Computed values

Formula & Symmetry & Functional & ΔE$_f$ [eV per atom] \\
\hline
Sn$_2$Ge$_3$ & C2/m & DFT-PBEsol & 0.04 \\
SrCa$_2$TeSe$_2$ & Cm & DFT-HSE06 & -2.08 \\